DFT results

r2SCAN ΔSCF on r2SCAN+rVV10 geometries predicts that a surface Ru atom (bonded to 6 Al and 4 Ru, and to O of the adsorbate; level with the adsorbate-free surface's top heavy atom) beside intact adsorbed EtCOOH on bare RuAl(110) surface (θ = 1.00 nm⁻²) (remark: its lab check passed, but had no case like this) has a Ru 3d5/2 BE shift from the substrate signal of 0.00 eV, an initial-state contribution to the substrate-referenced ruthenium 3d5/2 binding-energy shift of 0.14 eV and a final-state component of the Ru 3d5/2 CLS (referenced to the substrate line) of -0.14 eV.